Crystal & Space group & Case & Functional & Remark & Workfunction [eV] \\
\hline
AgAuCu$_{2}$Sn$_{2}$ & Cmcm, #63 & (010) face, 12.6 Å thick & r2SCAN & doubtful & 4.41 \\
MoPt$_{5}$ & P-62m, #189 & (10-10) face, 12.4 Å thick & HSE06 & - & 5.31 \\